{"compound": "Ba3SnTi2O9", "space_group": "P4/mmm", "system": "+1% biaxial strain in the (100) plane, other dimensions held", "method": "rigid-ion Morse (force field)", "energy relative to the unstrained cell [meV/atom]": 2.887, "mean in-plane stress, positive in tension [GPa]": 3.399}